First-principles data

At the r²SCAN level, an ordered alloy with In on 1 of 8 Al sites in AlN [P63mc] (wurtzite structure, neutral Al7InN8 cell of symmetry P3m1, in tension along [0001], other stresses relaxed) shows a separation of the aluminum–nitrogen neighbours most extended by the load at 0% applied tensile strain of 1.934 Å, a separation of the aluminum–nitrogen neighbours most extended by the load at 1% applied tensile strain of 1.946 Å, a separation of the aluminum–nitrogen neighbours most extended by the load at 2.5% applied tensile strain of 1.965 Å, a separation of the aluminum–nitrogen neighbours most extended by the load at 5% applied tensile strain of 2.005 Å, a separation of the aluminum–nitrogen neighbours most extended by the load at 7.5% applied tensile strain of 2.057 Å and a separation of the aluminum–nitrogen neighbours most extended by the load at 10% applied tensile strain of 2.132 Å.